* polar dissociation of an isolated AlFCl molecule to AlF⁺ and Cl⁻ by electron impact: ωB97M-V//ωB97X-D3(BJ) (remark: not checked against measurements) thermodynamic energy threshold E_thr at 0 K 8.89 eV